## BC8 carbon, (001) facet, d_slab = 4.5 Å, hydrogen termination
HSE06@PBE results
electron affinity: 0.92 eV

## zincblende silicon carbide, (110) facet, d_slab = 9.2 Å, hydrogen termination
GGA-PBEsol results
electron affinity: 3.18 eV